{"compound": "Cu2CaSrF8", "space_group": "I-4", "system": "Cr substitutional on Cu (Cr(Cu)) (site 2 of 2), 1 in 8", "method": "GGA-PBEsol", "remark": "doubtful: the moment doesn't fit the electron count, so bands are partly filled on this k-mesh", "theoretical largest spacing between adjacent energy levels near the Fermi level [eV]": 1.897, "theoretical E_gap (HOMO-LUMO) [eV]": 0.000}